HoRhZn (210) surface (Pnma, no. 62) by PET-MAD → MLIP molecular adsorption energy of CH4 (MLIP-relaxed structures) -0.29 eV, co-adsorption energy of neighbouring CH4 fragments from a machine-learning interatomic potential at its own optimised geometries -0.26 eV
ScPtZn (Pnma), (210) surface by PET-MAD → MLIP molecular adsorption energy of CH4 (MLIP-relaxed structures) -0.40 eV
ThRhZn (210) surface (Pnma, no. 62) by PET-MAD → MLIP molecular adsorption energy of CH4 (MLIP-relaxed structures) -0.30 eV
MgPtAu (013) surface (Pnma, no. 62) by PET-MAD → MLIP molecular adsorption energy of CH4 (MLIP-relaxed structures) -0.26 eV, co-adsorption energy of neighbouring CH4 fragments from a machine-learning interatomic potential at its own optimised geometries -0.08 eV